First-principles data

[B2GP-PLYP-D3(BJ)//ωB97X-D3(BJ)] cleavage of the BH(PH3)–H bond in gas-phase BH2(PH3) (remark: not checked against measurements): BDE(0 K) = 4.16 eV
[ωB97M-V//ωB97X-D3(BJ)] gas-phase dissociation BCl2(Me-amd) → BCl(Me-amd) + Cl, Me-amd: N,N'-dimethylacetamidinato (remark: not checked against measurements): BDE(0 K) = 4.50 eV
[CCSD(T)//ωB97X-D3(BJ)] cleavage of the HfF2–F bond in gas-phase HfF3 (remark: not checked against measurements; the spin-orbit correction may lower a closed shell slightly too much): BDE(0 K) = 6.55 eV
[CCSD(T)//ωB97X-D3(BJ)] cleavage of the SnF3–Br bond in gas-phase SnF3Br (remark: not checked against measurements): BDE(0 K) = 3.11 eV
[PBE0-D3(BJ)//ωB97X-D3(BJ)] cleavage of the IrO2H–H bond in gas-phase IrO2H2 (remark: not checked against measurements): BDE(0 K) = 1.90 eV
[PBE0-D3(BJ)//ωB97X-D3(BJ)] the gas-phase dissociation PdCp(allyl) → Pd(allyl) + Cp (remark: not checked against measurements): BDE(0 K) = 3.11 eV
[PBE0-D3(BJ)//ωB97X-D3(BJ)] gas-phase dissociation ZrCl3(NMe2) → ZrCl3 + NMe2 (remark: not checked against measurements): BDE(0 K) = 3.76 eV
[ωB97M-V//ωB97X-D3(BJ)] the gas-phase dissociation GaMe2(NEtMe) → GaMe(NEtMe) + CH3 (remark: not checked against measurements): BDE(0 K) = 3.30 eV
[CCSD(T)//ωB97X-D3(BJ)] unimolecular gas-phase decomposition of Ag(NH3) to Ag + NH3 (remark: not checked against measurements): BDE(0 K) = 0.23 eV
[B2GP-PLYP-D3(BJ)//ωB97X-D3(BJ)] the gas-phase dissociation TiHCl3 → TiHCl2 + Cl (remark: not checked against measurements): BDE(0 K) = 4.28 eV
[r2SCAN-D4//ωB97X-D3(BJ)] gas-phase dissociation RhMe3 → RhMe2 + CH3 (remark: not checked against measurements): BDE(0 K) = 2.45 eV
[r2SCAN-D4//ωB97X-D3(BJ)] the gas-phase dissociation WCl2 → WCl + Cl (remark: not checked against measurements; a ground state's spin is unsure): BDE(0 K) = 4.55 eV